When In_Ti in tetragonal perovskite barium titanium oxide is calculated with HSE06 (remark: the perfect host is probably unstable at 0 K; this charge state isn't settled), the nearest-neighbour In–O distance, charge state +1 is 2.09 Å and the off-center distance of the In dopant, charge state +1 is 0.07 Å.